monoclinic Fe5Co2 (space group C2/m), uniaxial strain ∥ [010]: +3%, transverse dimensions constant
functional: GGA-PBEsol
average DOS within approximately ±0.2 eV of the Fermi level: 0.630 states/eV per atom
spin polarisation near the Fermi level: -25.04 %
largest local spin magnetic moment μ_spin: 2.576 μ_B
uniaxial stress σ (positive in tension): 8.368 GPa